First-principles data

crystal	space group	case	method	remark	result
silicon	-	Pd interstitial migration, neutral charge state	r2SCAN meta-GGA	-	ΔEm for 3D migration 0.16 eV
bixbyite scandium oxide	-	Ni interstitial migration, neutral charge state	RPA+ on HSE06's orbitals	this method missed its lab check	ΔEm for three-dimensional migration 0.78 eV
indium phosphide	-	vanadium interstitial migration, 3+ charge state, unpaired electrons: 2	HSE06 hybrid DFT	The program warned of excitonic_instability at the lowest form or on the highest hop, so an electronic state may not be the lowest	ΔEm for three-dimensional migration 1.27 eV
VTi3N4	Pm-3m	Va_N migration, path: the easiest	r2SCAN on a learned potential's paths	-	migration energy ΔEm 3.31 eV
In2EuP2	P6_3/mmc	Va_Eu migration, path: the easiest	r2SCAN+rVV10 on a learned potential's paths	-	migration energy ΔEm 2.03 eV
LaAlO3	-	Cl migration by the interstitial mechanism, rhombohedral, charge +1	HSE06 hybrid DFT	this method missed its lab check	ΔEm for three-dimensional migration 2.01 eV
fluorite-type strontium chloride	-	Va_Sr migration, 2- charge state	HSE06 hybrid DFT	not checked against measurements	migration energy for a nearest-neighbour jump of 4.95 Å 1.56 eV
α-quartz germanium dioxide	P3_121	S interstitial migration, 2+ charge state	r2SCAN meta-GGA	-	ΔEm for 3D migration 1.19 eV